Ba3SeO6 [R-3] | r2SCAN+rVV10 | mean electron effective mass 0.60 m_e
MgAgPt3Si [R3m] | v2-sregTM | density of states within about 0.2 eV of the Fermi level 0.296 states/eV per atom
Pb₃Ge₂Sn [#119], -2.25% equibiaxial strain in (001) | GGA-PBEsol | density of states within about 0.2 eV of the Fermi level 0.279 states/eV per atom | energy relative to the unstrained cell 4.212 meV/atom | mean in-plane stress, positive in tension -0.905 GPa
MnCd₂Bi₃S₆ [#12] | AM05 (remark: not the ground state) | computed band gap 0.00 eV
Al₂PbZrO₆ [#146] | r²SCAN | hole mass (harmonic mean over directions) 1.444 m_e | median energy of the optical transitions 8.203 eV
AlSiO₃ [#162], +1.5% (0001) biaxial strain, out-of-plane dimension fixed | G0W0+BSE | binding energy of the lowest direct exciton 0.814 eV | energy of the lowest bright exciton 7.126 eV | refractive index at 589 nm with excitons 1.735
YSi₃ [#63], under an applied pressure of 2 GPa | r²SCAN | lattice constant a 3.810 Å | lattice constant b 20.86 Å | lattice constant c 3.753 Å | density 3.855 g/cm³ | mean distance to the nearest neighbour 2.478 Å | mean distance from the Si site to its first shell of neighbours 2.658 Å
BaLaMn2S5 [P4/mmm], +1.5% biaxial strain in the (001) plane | r²SCAN | net magnetic moment 1.00 μB/atom
La₄RhAg₂In [#166] | rMS-RPBEl | computed band gap 0.00 eV
Pb2Sn2MgS5 [R3m], at 6 GPa | GGA-PBEsol | volume 21.5 Å³/atom
Ni₃Au [#139] | r²SCAN | net magnetic moment 0.51 μB/atom; vs measured: Ni0.75Au0.25 (alloy, Fm-3m): saturation moment per atom 0.32 μB (quenched solid solution, from saturation magnetisation extrapolated to 0 K)
Zn2PbS3 [P-3m1] | MACE-MPA-0 (machine-learned potential) (remark: without LO-TO splitting) | highest zone-center phonon frequency 268 cm-1
MnNiF₆ [#148] | GGA-PBEsol | computed band gap 0.91 eV
TiSHCl [R3m], -1.6% biaxial strain in the (0001) plane | HSE06+D3 | strain normal to the (0001) plane 0.259 %
ZrNb3WN5 [Imm2] | GGA-PBEsol | formation energy -1.14 eV/atom
Ti₂ZrSe₅Te [#156], -3% equibiaxial strain in (0001) | DFT-LDA | computed band gap 0.00 eV